Simulation summary

Sr3VN3 (Cmcm)
functional: MACE-MPA-0 (machine-learned potential)
bulk modulus: 69 GPa

La3Ag2NiGa2Sn (Imm2)
functional: DFT-LDA
remark: doubtful: it includes the strain energy of another functional's geometry
energy relative to the Amm2 order: 4.614 meV/atom

KLiAuAs (R3m)
functional: HSE
density of states within about 0.2 eV of the Fermi level: 0.026 states/eV per atom

AgSnBi (Cm)
functional: PET-OMat-S (machine-learned potential)
volume: 28.1 Å³ per atom

B1 CdSe
functional: DFT-LDA
transverse speed of sound in a polycrystal: 2.236 km/s
elastic Debye temperature: 265.8 K
measured: CdSe (P63mc): transverse speed of sound 1.59 km/s, Debye temperature 181 K

ordered Ba0.5Sr0.5InP (P-3m1), constrained to the BaSrAg2P2 lattice
functional: HSE
density of states within about 0.2 eV of the Fermi level: 0.095 states/eV per atom

Li2SrGeSe4 (I-42m)
functional: AM05
hole mass (harmonic mean over directions): 0.632 m_e

MoS3 (Cmcm)
functional: optB86b-vdW+U
density of states within about 0.2 eV of the Fermi level: 0.358 states/eV per atom

Ba2Ga2O5 (Imma)
functional: mTASK
remark: doubtful
hole mass (harmonic mean over directions): 1.571 m_e

MgCoZn4O6 (P3)
functional: SevenNet-l3i5 (machine-learned potential)
shear modulus (Hill average): 34.58 GPa
Young's modulus (Hill average): 94.53 GPa
elastic constant C11: 168.9 GPa
elastic constant C12: 101.2 GPa
elastic constant C13: 89.02 GPa
elastic constant C33: 168.3 GPa

Ti4AgAl5 (P4/mmm), +1.6% strain applied along the [001] axis
functional: HSE
density of states within about 0.2 eV of the Fermi level: 0.392 states/eV per atom

MnTcF6 (Fm-3m), alternating spin-up and spin-down (111) planes
functional: WC
remark: doubtful: a missing or small moment may come from starting with too little spin, or none
density of states within about 0.4 eV of the Fermi level: 1.033 states/eV per atom

Co3Pt3NiSn (Amm2)
functional: GGA-PBEsol
density of states within about 0.2 eV of the Fermi level: 1.032 states/eV per atom
spin polarisation near the Fermi level: -67.31 %
largest spin moment on one atom: 1.681 μB

NbP2 (C2/m)
functional: GGA-PBEsol
volume: 15.6 Å³ per atom

Pb2CdSeTe2 (I4/mmm)
functional: AM05
remark: doubtful: it includes the strain energy of another functional's geometry
formation energy: -0.34 eV per atom

ordered Hf2Fe2CuRhAl0.5In1.5 (Fmm2), -0.5% biaxial strain parallel to (001)
functional: HSE
density of states within about 0.4 eV of the Fermi level: 0.251 states/eV per atom
spin polarisation near the Fermi level: 11.52 %
largest spin moment on one atom: 2.749 μB